Simulation summary

compound; system; method; remark; result
gallium zinc oxide (amorphous, 2 Ga per 1 Zn); "Ga atom (neighbours O at 1.84, 1.88 and 1.94 Å; H at 1.60 Å; nearest metal Ga at 2.86 Å; 1.6 Å from the defect) at an O vacancy holding two H (charge 0; as two H on metals; the missing O was bonded to 2 Ga and 1 Zn; nearest metals Ga at 2.0 Å, Zn at 2.0 Å, Ga at 2.3 Å, Ga at 3.2 Å and Ga at 3.2 Å)"; HSE06 on r2SCAN geometries; "such values missed their lab check; a learned potential made the glass"; "quadrupole coupling C_Q of ⁷¹Ga -17.0 MHz; field-gradient asymmetry η 0.57"
amorphous In-Ga oxide (In:Ga = 1:5); "Ga atom (bonded to 5 O; 3.46 Å from the defect) at an O vacancy holding one H (charge +1; as H on metal; the missing O was bonded to 1 In and 2 Ga; nearest metals Ga at 1.7 Å, Ga at 1.8 Å, In at 2.6 Å, Ga at 3.3 Å and In at 3.7 Å)"; LAK on r2SCAN geometries; "such values missed their lab check; a learned potential made the glass"; quadrupole coupling C_Q of ⁷¹Ga -17.3 MHz
amorphous Ga-Zn oxide (Ga:Zn = 5:1); "Ga atom (bonded to 5 O; 3.87 Å from the defect) at an O vacancy (charge +2; the missing O was bonded to 3 Ga and 1 Zn; nearest metals Zn at 2.3 Å, Ga at 2.4 Å, Ga at 2.5 Å, Ga at 2.6 Å and Ga at 3.2 Å)"; HSE06 on r2SCAN geometries; "such values missed their lab check; a learned potential made the glass; includes a lasting rearrangement of the glass"; quadrupole coupling C_Q of ⁷¹Ga -28.4 MHz